* monoclinic Co3Se4: DFT (PBEsol) minimum atomic pair distance r_min 2.314 Å